DFT results

SrCaMg4Al4N8 in P1, No. 1, biaxially strained by +2.25% in the (001) plane; hybrid DFT (HSE06); longest distance from Sr to its first shell of neighbours 2.937 Å; strain normal to the (001) plane -1.253 %
Sr2TaNO3 in Immm, No. 71, at p = 2 GPa; hybrid DFT (HSE06); longest distance from Sr to its first shell of neighbours 2.843 Å; change in volume -1.301 %
Ba3SrAu2O in C2/m, No. 12, uniaxial strain ∥ [010]: +1%; DFT (r2SCAN); longest distance from Sr to its first shell of neighbours 2.487 Å; mean transverse strain -0.302 %